DFT results

alpha-dibismuth triselenide, Pt_i, atoms exchanged with reservoirs of the pure elements
functional: HSE06
remark: a lower state may be missing; a hybrid suits this metal reservoir poorly; not checked against measurements
defect formation energy at mid-gap: 0.63 eV
preferred defect charge q with the electron chemical potential at mid-gap: 2 e
defect formation energy at the valence band maximum (q = +4): -0.58 eV
defect formation energy at the valence band maximum (q = +2): -0.20 eV
defect formation energy at the valence band maximum (q = 0): 0.68 eV

Si2CN4 (silicon carbodiimide nitride) [Aea2], Ir_Si, atoms exchanged with reservoirs of the pure elements
functional: r2SCAN with HSE06 band edges
remark: not checked against measurements
defect formation energy at mid-gap: 7.25 eV
preferred defect charge q with the electron chemical potential at mid-gap: -1 e

clean (0001) surface of cobalt, recoil ejection of Co from the surface, recoil direction 25° off the outward surface normal, random unblocked azimuth, given to an outermost Co atom with 9 Co-Co bonds to the surface, 0.63 nm² supercell, 0 K
functional: r2SCAN
remark: this method missed its lab check on differences between elements' cohesive energies
unrelaxed binding energy of Co (cost of removal as a neutral atom, all atoms fixed): 5.96 eV

ordered Hf0.5Zr0.5O2 [Pc], (Y_Hf + V_O) complex, polar orthorhombic phase, Hf and Zr in alternate (001) planes, charge 0, spin 1/2, on the O site with 2 Hf and 1 Zr at a mean 2.11 Å, about C1 symmetry, nucleus: Y with 7 O at 2.21 to 3.02 Å, part of the defect, 3.8 Å from the atom with the most spin
functional: HSE06
remark: the isotropic part lacks core polarization
⁸⁹Y hyperfine A-tensor eigenvalue of smallest magnitude: -61.3 MHz
yttrium-89 principal hyperfine coupling of intermediate magnitude: -61.8 MHz
largest-magnitude principal component of A(⁸⁹Y): -79.2 MHz

SiH2Cl adsorbed on the Si-terminated NiSi2(111) surface precovered with 15.6 Si atoms/nm², A = 1.15 nm²
functional: rev-vdW-DF2
remark: the surface itself rearranges; the layer rearranges into a lower form than its reference
Bader charge on the adsorbate (net): 0.00 e
adsorption-induced work function shift Δφ: -0.19 eV
top harmonic vibrational frequency of the adsorbed species: 2164 cm⁻¹

non-crystalline In–Ga–Zn oxide with [In]:[Ga]:[Zn] = 1:3:6, Zn atom (bonded to 4 O; 3.62 Å from the defect) at interstitial H (charge -1; as a hydroxyl; nearest metals Zn at 2.4 Å, In at 2.6 Å, Ga at 2.6 Å, Ga at 2.6 Å and Zn at 2.7 Å)
functional: r2SCAN
remark: not checked against measurements; a learned potential made the glass; metals trap two of the electrons, and in HSE06 such forms are almost never as stable as charge +1; without the cell's charged background, about 0.2 eV higher per unit of positive charge; with the core hole its sign may differ
initial-state chemical shift of the Zn 1s binding energy from its mean in the defect-free film: 0.08 eV
initial-state Zn 1s core-level shift (CLS) from the same atom's binding energy in the pristine structure: -0.02 eV

HfO2 [Pca21], W on Hf's site, net spin 0 μB at charge -4 and 1 μB at charge -5
functional: HSE06
remark: one charge is never the lowest (negative U); an unsure charge correction; such values missed their lab check
relaxation energy in charge state -4, from the equilibrium geometry of charge state -5: 0.99 eV
electron–phonon coupling strength (Huang–Rhys factor) in charge state -4, from the geometry of charge state -5: 32
1D effective phonon energy ħΩ, charge -4, -4/-5 CCD: 25 meV
relaxation energy in charge state -5, from the equilibrium geometry of charge state -4: 0.87 eV
electron–phonon coupling strength (Huang–Rhys factor) in charge state -5, from the geometry of charge state -4: 27
1D effective phonon energy ħΩ, charge -5, -4/-5 CCD: 25 meV

diffusion of the interstitial F along the coincidence interface of tetragonal MoSi2(110) with β-Si3N4(0001), matched at 3:1 surface cells, rotated by 29.9°, Si3N4 strained by 3.1% and 2.8%
functional: RPBE
remark: the same calculation in r2SCAN missed its lab check; an idealized interface; some host atoms leave their sites in the lowest form
diffusion barrier along [-111]: 1.20 eV
in-plane diffusion barrier normal to [-111]: 1.13 eV
lowest activation energy for migration along the boundary minus that in the bulk: 0.84 eV
migration barrier in the easiest direction minus the bulk's, plus the segregation energy: -3.89 eV

TaB2 [P6/mmm], Pt on Ta's site
functional: optB86b-vdW on r2SCAN geometries
remark: not checked against measurements
dissolution energy of Pt with elemental bulk Pt and Ta as reference states: 3.24 eV

wurtzite AlN [P63mc], interstitial Ru, charge +2, no free-carrier scattering, 1e20 defects/cm³, averaged over directions
functional: HSE06 (partly with r2SCAN force constants) + T-matrix and Boltzmann transport
remark: the same calculation in r2SCAN missed its lab check on dopants that give free carriers; the defect's scattering is probably a little low
decrease in the lattice contribution to the thermal conductivity at 300 K: 66 %
increase in inverse thermal conductivity at 300 K: 5.6 m K/kW

N vacancy in the near-interface region of Si3N4 on polar-face Al0.25Ga0.75N, 5.5 Å into the a-Si3N4 layer from interface 1 with the (0001) metal face of Al0.25Ga0.75N, bonded to 3 Si
functional: HSE06
remark: one site in one model; a metastable level; the defect moves or rebonds away from this site; this method missed its lab check
defect transition level (+1/0) above E_V of Al0.25Ga0.75N: 3.21 eV
E_CBM(Al0.25Ga0.75N) − ε(+1/0): 0.51 eV
(+1/0) charge transition level above the a-Si3N4 VBM: 2.69 eV
energy from the +1/0 transition level up to the amorphous Si3N4 CBM: 1.75 eV
defect transition level (0/-1) above E_V of Al0.25Ga0.75N: 1.90 eV
E_CBM(Al0.25Ga0.75N) − ε(0/-1): 1.82 eV

unmodified RuO2 (110) surface, ordered monolayer of the amine C8H19N (R-NH2 → RNH2*, R = octyl), surface density 2.55 molecules per nm², 1 in each cell
functional: rev-vdW-DF2
remark: not checked against measurements; r2SCAN+rVV10's magnetism here may be an artefact; without spin, though the layer may be magnetic
energy change per molecule on reaction of the gas with the uncoated surface (negative if energy is released): -2.74 eV
reaction energy per unit area relative to the uncoated surface and gas-phase molecules (negative = favorable): -7.0 eV/nm²